With hybrid DFT (HSE06), we obtain for a monoclinic ordered Sn0.5Ge0.5Te(010) slab [Cm, No. 8] (8.6 Å thin film) a CBM depth below vacuum of 3.89 eV.

With DFT (r2SCAN), we obtain for the (10-11) surface of ilmenite-type MgGeO3 [R-3] (8.2 Å film) a CBM depth below vacuum of 3.06 eV.

With r2SCAN+rVV10, we obtain for the (010) surface of LiSrAs [Pnma] (9.0 Å film) a CBM depth below vacuum of 1.90 eV.

Calculations on a trigonal KLi2AcBi2(11-20) slab [P-3m1, No. 164] (4.9 Å thin film) with DFT-PBEsol yield a CBM depth below vacuum of 2.60 eV.